Simulation summary

1. F interstitial at the asymmetric 70° (10 -6 -4 1)/(8 -6 -2 -9) grain boundary in hcp Ru, ML-potential energy ranking 42 of 79 (1 = lowest energy), solute loading 0.99 atoms per nm²: r2SCAN (remark: not checked against measurements; it moved off that site as it relaxed) segregation energy relative to the most stable bulk Ru site (negative = bound) -1.33 eV